Calculated properties

We ran G0W0@ωB97X-D3(BJ)//ωB97X-D3(BJ) on gaseous AlFBr (name: bromofluoroaluminium) (remark: not checked against measurements) and found that its binding energy of occupied level 1 (counted from the highest, with levels of like energy grouped) is 9.2 eV, its binding energy of occupied level 2 (counted from the highest, with levels of like energy grouped) is 11.4 eV, its binding energy of occupied level 3 (counted from the highest, with levels of like energy grouped) is 13.1 eV, its binding energy of occupied level 4 (counted from the highest, with levels of like energy grouped) is 13.7 eV, its binding energy of occupied level 5 (counted from the highest, with levels of like energy grouped) is 15.3 eV and its binding energy of occupied level 6 (counted from the highest, with levels of like energy grouped) is 16.8 eV.
When gaseous Zr(NEtMe)2 (name: bis(ethylmethylamido)zirconium) is calculated with G0W0@ωB97X-D3(BJ)//ωB97X-D3(BJ) (remark: not checked against measurements; a ground state's spin is unsure; spin-contaminated), the binding energy of occupied level 1 (counted from the highest, with levels of like energy grouped) is 5.5 eV, the binding energy of occupied level 2 (counted from the highest, with levels of like energy grouped) is 8.1 eV, the binding energy of occupied level 3 (counted from the highest, with levels of like energy grouped) is 8.6 eV, the binding energy of occupied level 4 (counted from the highest, with levels of like energy grouped) is 10.7 eV, the binding energy of occupied level 5 (counted from the highest, with levels of like energy grouped) is 11.0 eV and the binding energy of occupied level 6 (counted from the highest, with levels of like energy grouped) is 12.6 eV.